DFT results

[band alignment in G0W0 (on r2SCAN's bands)] Te2O5 (space group P21), (001) surface: IP (G0W0) = 8.73 eV, EA (G0W0, most stable surface) = 4.80 eV
[r²SCAN] Ta₃Co₅ (space group Cmcm): bulk modulus B_0 = 209 GPa
[r²SCAN] CuHf₃N₂ (space group P6₃/mmc): net spin moment = 0.00 μB per atom
[RPBE] MgCoGe₂ (space group Cmcm), (010) face: N adsorption energy (RPBE) = 0.09 eV
[r²SCAN] ordered ScTe₀.₈Se₀.₂ (space group C2/m), (201) face: surface energy = 0.55 J/m^2
[r²SCAN] NbBO4 (space group I41/amd): r2SCAN-calculated ε_inf = 5.46
[r2SCAN+rVV10] YAlS3 (space group Ama2): ρ_calc = 2.78 g cm⁻³, decomposition energy ΔE_d (compound minus competing phases) = 65 meV per atom, cohesive energy per atom = 5.26 eV atom⁻¹
[r2SCAN+rVV10] Y₂RhGa (space group Fm3̄m): formation energy per atom = -0.72 eV atom⁻¹
[r2SCAN+rVV10] Sb₄Te₂S (space group R3̄m), neutral S vacancy (VS), S-rich: ΔE_f = 1.88 eV
[r²SCAN] ZrTiC (space group Imma): formation energy per atom = -0.71 eV atom⁻¹
[r²SCAN] LaPd₄P₂ (space group P4₂/mnm), (211) face: r²SCAN ΔE_ads(H) = -0.43 eV, r²SCAN ΔE_ads(S) = -1.275 eV, E_ads(H) − E_ads(S) (r2SCAN) = 0.84 eV
[r²SCAN] CaIn5O8 (space group F-43m), (100) surface: surface energy = 0.72 J/m^2
[r2SCAN+U+rVV10] hexagonal GeSb₂Te₄: net spin moment = 0.00 μB per atom
[r²SCAN] TiTaAl₆ (space group P4/mmm), (101) face: surface energy = 1.96 J/m^2
[r2SCAN, with the LDA for the positron] Co₂Ge (space group Pnma): bulk positron lifetime = 97.9 ps
[r2SCAN+rVV10] Tl2BeGeTe4 (space group I-42m), neutral Ge vacancy, Ge-rich: ΔE_f = 1.70 eV
[r²SCAN] Sr₂Ag₆In (space group Cmcm): net spin moment = 0.00 μB per atom
[r²SCAN] SrY₂O₄ (space group Pnma), (001) face, atoms: as cut: E_vac − E_VBM (semilocal DFT) = 6.61 eV, semilocal EA = 2.31 eV
[HSE06] AlAsO3 (space group R-3): calculated minimum direct band gap = 6.14 eV, calculated band-gap energy (incl. SOC) = 5.54 eV, ρ_calc = 3.43 g cm⁻³, decomposition energy ΔE_d (compound minus competing phases) = -6 meV per atom
[r²SCAN] Er3Mn2Co7 (space group R-3m): ρ_calc = 9.60 g cm⁻³, decomposition energy ΔE_d (compound minus competing phases) = 10 meV per atom, total density of states (TDOS) at E_F = 0.61 per eV per atom
[r²SCAN] Al₂TeS₂ (space group I4₁md): ρ_calc = 3.17 g cm⁻³, decomposition energy ΔE_d (compound minus competing phases) = -18 meV per atom, cohesive energy per atom = 4.11 eV atom⁻¹
[HSE06] La24Al7MoO48 (space group Cm) (remark: the magnetic order is undecided): site magnetic moment (max.) = 1.15 μB, μ_0M_s = 0.03 T
[r²SCAN] Be₃₅FeSe₃₆ (space group P1): calculated electronic band gap = 1.07 eV
[RPBE] Li₂WO₄(IV), (100) face (remark: relaxed again to a volume 9% larger than its try's): H adsorption energy (RPBE) = 1.16 eV